We ran diffusion Monte Carlo on cohesion (with LDA's fixed nodes, against r2SCAN) on NaCl-type calcium telluride and found that its DMC correction to the cohesive energy is -0.06 eV/atom.
We ran diffusion Monte Carlo on cohesion (with LDA's fixed nodes, against r2SCAN+rVV10) on Mg2Be2ON2 (R-3m) and found that its DMC correction to the cohesive energy is -0.25 eV/atom.